an O vacancy with added NH near the interface of amorphous HfO2 on amorphous In2O3, 6.5 Å into the amorphous In2O3 from interface 1 by HISS (remark: one site in one model; a metastable level in HSE06; the passivant doesn't stay bonded at the defect; the same calculation in HSE06 missed its lab check) → (+1/0) charge transition level above the a-In2O3 VBM 1.88 eV